Calculated properties

[HSE] HfTa₅W₆(001) surface in No. 71, t_film = 20.5 Å (remark: doubtful: it includes the strain energy of another functional's geometry): surface formation energy = 3.18 J/m2
[GGA-PBEsol] Ti₄MoRu₃ in No. 123, niobium-on-titanium substitution (next to 8 Ru), sublattice concentration 1/16: DOS within ~0.4 eV of E_F = 0.562 states/eV per atom
[HSE] NaPdPS4 in Fmmm, neutral Pd interstitial, 28-atom cell: calculated maximum bandgap in the neighbourhood of the Fermi energy = 1.731 eV
[DFT-LDA] Sn₂Ge₉Si in No. 156, antimony-on-germanium substitution (site 7 of 9), sublattice concentration 1/36 (remark: doubtful: it includes the strain energy of another functional's geometry): substitution energy E_sub = 0.46 eV
[DFT-LDA] Co2PtSi2 in P4/mbm, (100) surface, 16.5 Å film (remark: doubtful: a missing or small moment may come from starting with too little spin, or none): DOS within ~0.2 eV of E_F = 0.709 states/eV per atom
[HSE] CoCrP2 in P21/m, (001) surface, 11.6 Å film: calculated band gap = 0.00 eV
[HSE] MgZnGa₄O₈ in No. 12: calculated maximum bandgap in the neighbourhood of the Fermi energy = 3.664 eV, calculated highest occupied to lowest unoccupied eigenvalue gap = 3.664 eV; vs experiment: Zn0.5Mg0.5Ga2O4 (alloy, spinel, Fd-3m): band gap = 4.75 eV (single crystal)
[rVV10] Ag2AsSe3 in Imm2, (010) surface, 18.0 Å film: calculated band gap = 0.00 eV
[r²SCAN] Ag₄TeO₄S in No. 198, iodine-on-sulfur substitution, sublattice concentration 1/4: lattice parameter a = 8.791 Å, ⟨d_NN⟩ (dopant site, 4-fold coordination) = 1.889 Å, ΔV/V (per-atom volumes) = 1.675 %
[B1WC] Si₅C₃ in No. 121, neutral carbon-on-silicon antisite defect (4-fold site), supercell of 32 atoms: calculated maximum bandgap in the neighbourhood of the Fermi energy = 1.152 eV, calculated highest occupied to lowest unoccupied eigenvalue gap = 1.152 eV
[r²SCAN] FePt₂Zn in No. 123, gold-on-iron substitution, sublattice concentration 1/8: DOS within ~0.4 eV of E_F = 0.431 states/eV per atom, degree of spin polarisation around E_F = -46.25 %, net spin magnetisation per cell = 26.63 μ_B, highest spin magnetic moment among all atomic sites = 3.429 μ_B
[optB88-vdW] iron trigallide (FeGa₃) in No. 136, manganese-on-iron substitution, sublattice concentration 1/8: net spin magnetisation per cell = 0.999 μ_B, highest spin magnetic moment among all atomic sites = 0.784 μ_B